| Crystal | Space group | System | Functional | Average electron effective mass [m₀] |
|---|---|---|---|---|
| orthorhombic Si<sub>2</sub>GeO<sub>6</sub> | C222 | +2% uniaxial strain along [100] | r2SCAN meta-GGA | 0.53 |
| tetragonal HgPbS<sub>2</sub> | P-4m2 | - | DFT (PBE) | 0.29 |
| h-boron nitride | P6<sub>3</sub>/mmc | -0.75% uniaxial strain along [0001] | rev-vdW-DF2 | 0.51 |
| vacancy-ordered double perovskite cesium hexachlorotellurate | - | +1% biaxial strain in the (001) plane | r2SCAN meta-GGA | 0.69 |